Computed values

At the transition-state theory on HSE06-D3(BJ)//r²SCAN+rVV10 level, the reaction O-H* + Ru(EtCp)(dmpd) → O-Ru(EtCp)* + Hdmpd (Ru(EtCp)(dmpd) = (2,4-dimethylpentadienyl)(ethylcyclopentadienyl)ruthenium) at a full inhibitor layer of butylphosphonic acid (bound by BuPO3H2 + OH* → PC4H10O3* + H2O; 3.4 per nm²), less one molecule per cell, on amorphous SiO₂ with 4.1×10¹⁴ OH/cm² (1.45 nm² slab cell, gas phase at 10 Pa) (remark: not checked against measurements; an unconfirmed saddle; one patch of a glass that a learned potential made; the slab has a lower form; with estimated vibrations) shows a lg(r_net / s⁻¹) per site, competing pathways excluded, T = 150 °C of -13.3, a lg(r_net / s⁻¹) per site, competing pathways excluded, T = 250 °C of -11.1 and a lg(r_net / s⁻¹) per site, competing pathways excluded, T = 350 °C of -9.6.